When Na₄IrO₄ (C2/m, monoclinic) is calculated with PBEsol, the mean atomic volume is 14.2 Å^3/atom.
When K₂AuBr₂Cl₂ (Cmmm, orthorhombic) is calculated with r2SCAN+SOC, the mean atomic volume is 31.6 Å^3/atom.
When ordered HgSe₀.₅Te₀.₅ (R3m, rhombohedral) (+3% biaxial strain in the (11-20) plane) is calculated with PET-OMat-S (machine-learned potential), the mean atomic volume is 35.1 Å^3/atom.
We ran PBE0 on In5Sb3Se3 (Pmm2) and found that its mean atomic volume is 34.3 Å^3/atom.